{"compound": "Hf4MoPd", "space_group": "P4/mmm", "system": "(110) surface, 9.4 Å film", "method": "r²SCAN", "work function Φ [eV]": 4.28}
{"compound": "Pd2Au2AgCu2", "space_group": "No. 12", "system": "(001) face, 17.7-Å-thick slab", "method": "r2SCAN+SOC", "work function Φ [eV]": 4.78}
{"compound": "WPt6Zn", "space_group": "No. 123", "system": "neutral W monovacancy (V_W), 32 atoms per supercell, pure elements as reference", "method": "GGA-PBEsol", "formation enthalpy [eV]": 1.16}
{"compound": "Tl2SeBr6", "space_group": "No. 87", "system": "neutral Se-on-Br antisite defect (Se_Br) (site 1 of 2), 36 atoms/cell", "method": "r²SCAN", "net spin magnetic moment per cell [μ_B]": 1, "largest on-site spin moment [μ_B]": 0.461}
{"compound": "MoPd3", "space_group": "No. 139", "system": "(100) face, 7.7-Å-thick slab", "method": "rev-vdW-DF2", "work function Φ [eV]": 5.21}
{"compound": "K2NiPbN6O12", "space_group": "No. 202", "system": "neutral O monovacancy (V_O), 44 atoms/cell", "method": "r²SCAN", "net spin magnetic moment per cell [μ_B]": 4, "largest on-site spin moment [μ_B]": 1.516}
{"compound": "Al2NP", "space_group": "No. 156", "system": "O atom occupying a P lattice site (O_P) (site 2 of 2), 1-in-8 replacement", "method": "GGA-PBEsol", "remark": "doubtful", "net spin magnetic moment per cell [μ_B]": 0.179, "largest on-site spin moment [μ_B]": 0.008}
{"compound": "Nb4InTe4Se4", "space_group": "No. 216", "method": "GGA-PBEsol", "ΔHf [eV atom⁻¹]": -0.64}
{"compound": "Pd4AgO8", "space_group": "No. 12", "method": "r²SCAN", "density of electronic states g(E) within roughly 0.4 eV on either side of the Fermi level [states/eV per atom]": 0.529}
{"compound": "In3GaSe2S2", "space_group": "Pm", "system": "As substituting for S (site 1 of 4), 1 in 8", "method": "r2SCAN+D3(BJ)", "substitution energy [eV]": 1.87}
{"compound": "Y2NiGe6", "space_group": "No. 6", "system": "Zr atom occupying an Y lattice site (Zr_Y) (10-fold site), 1-in-8 replacement", "method": "HISS", "density of electronic states g(E) within roughly 0.4 eV on either side of the Fermi level [states/eV per atom]": 0.192}
{"compound": "CoPdGe2Si2", "space_group": "R3m", "method": "r2SCAN+rVV10", "ΔHf [eV atom⁻¹]": -0.17}
{"compound": "BaCaPb", "space_group": "No. 129", "system": "(100) face, 10.5-Å-thick slab", "method": "MACE-MPA-0+D3(BJ) (machine-learned potential)", "surface energy [J/m2]": 0.66}
{"compound": "Pt4Co3NiGa4", "space_group": "P-1", "method": "GGA-PBEsol", "atomic volume [Å³ per atom]": 13.1}
{"compound": "SrRh2O6", "space_group": "No. 162", "system": "(11-20) face, 7.8-Å-thick slab", "method": "r²SCAN", "work function Φ [eV]": 5.78}
{"compound": "In2Ga5P7", "space_group": "No. 8", "system": "Sn atom occupying an In lattice site (Sn_In) (site 2 of 2), 1-in-4 replacement", "method": "HSE", "computed largest energy gap near the Fermi level [eV]": 1.823, "computed energy separation between the highest filled and lowest empty states [eV]": 0.000}
{"compound": "rutile (titanium(IV) oxide)", "system": "(110) face, 13.0-Å-thick slab", "method": "HSE", "computed Eg [eV]": 3.56, "measured": "bulk TiO2 (rutile, P42/mnm): band gap 3.03 eV (direct forbidden)"}
{"compound": "4Hb-tantalum disulphide", "system": "vanadium atom occupying a Ta lattice site (site 1 of 2), 1-in-12 replacement", "method": "GGA-PBEsol", "remark": "doubtful", "net spin magnetic moment per cell [μ_B]": 1.668}
{"compound": "ScRu2Ga2", "space_group": "No. 127", "method": "GGA-PBEsol", "atomic volume [Å³ per atom]": 14.9}
{"compound": "Ti3RhZn2", "space_group": "No. 99", "method": "r²SCAN", "density of electronic states g(E) within roughly 0.2 eV on either side of the Fermi level [states/eV per atom]": 0.604}
{"compound": "Ta10Ge7", "space_group": "No. 162", "system": "(10-11) face, 8.4-Å-thick slab", "method": "LDA", "remark": "doubtful: it includes the strain energy of another functional's geometry", "surface energy [J/m2]": 2.12}
{"compound": "HfTaAl4", "space_group": "No. 216", "method": "MS0", "density of electronic states g(E) within roughly 0.4 eV on either side of the Fermi level [states/eV per atom]": 0.446}
{"compound": "ThOsSi3", "space_group": "I4mm", "system": "Ge substituting for Si (5-fold site), 6.67% Ge", "method": "GGA-PBEsol", "density of electronic states g(E) within roughly 0.4 eV on either side of the Fermi level [states/eV per atom]": 0.386}
{"compound": "Y3NbRu4", "space_group": "P4/mmm", "system": "(110) surface, 6.9 Å film", "method": "r²SCAN", "density of electronic states g(E) within roughly 0.2 eV on either side of the Fermi level [states/eV per atom]": 0.967}
{"compound": "SrAuZn2Sn", "space_group": "I4mm", "system": "(100) surface, 4.4 Å film", "method": "r²SCAN", "density of electronic states g(E) within roughly 0.2 eV on either side of the Fermi level [states/eV per atom]": 0.333}
{"compound": "KGeF3", "space_group": "No. 11", "system": "neutral native K interstitial (K_i), 30 atoms/cell", "method": "GGA-PBEsol", "net spin magnetic moment per cell [μ_B]": 1, "largest on-site spin moment [μ_B]": 0.032}
{"compound": "Zr2BTe", "space_group": "No. 194", "system": "(11-20) face, 9.0-Å-thick slab", "method": "HSE", "computed Eg [eV]": 0.00}
{"compound": "InGaAl3As5", "space_group": "No. 8", "method": "PET-OMAD-S (machine-learned potential)", "atomic volume [Å³ per atom]": 23.8}
{"compound": "GaAl3As3Sb", "space_group": "No. 156", "system": "neutral Al-on-Sb antisite defect (Al_Sb), 32 atoms per supercell, pure elements as reference", "method": "GGA-PBEsol", "remark": "doubtful", "formation enthalpy [eV]": 1.74}
{"compound": "Fr4OCl2", "space_group": "No. 139", "method": "PET-MAD-S 1.6 (machine-learned potential)", "wavenumber of the lowest-lying optical phonon at the Brillouin zone centre (negative if imaginary) [cm⁻¹]": -29.83}
{"compound": "Ca6CuPdGa6Sn4", "space_group": "No. 189", "method": "PET-MAD-S 1.6 (machine-learned potential)", "bulk modulus [GPa]": 53}
{"compound": "CsNa2H3", "space_group": "Immm", "system": "neutral Cs vacancy, 30-atom cell, from the pure elements", "method": "r2SCAN+D4", "formation enthalpy [eV]": 3.35}